First-principles data

PBEsol predicts that rhombohedral ordered YSc0.5In0.5N2 (R3m) has a hole effective mass (harmonic mean over directions) of 0.422 mₑ.